Computed values

compound, functional, Ta-H distance (new bond in the first product) [Å], Ta-H Mayer bond order (new bond in the first product), Hirshfeld charge on the Ta in the first product [e], B-I distance (new bond in the second product) [Å], B-I Mayer bond order (new bond in the second product), Hirshfeld charge on the B in the second product [e]
the gas-phase ligand exchange TaH3I2 + BH3 → TaH4I + BH2I, ωB97X-D3(BJ), 1.75, 0.97, 0.52, 2.10, 1.36, 0.12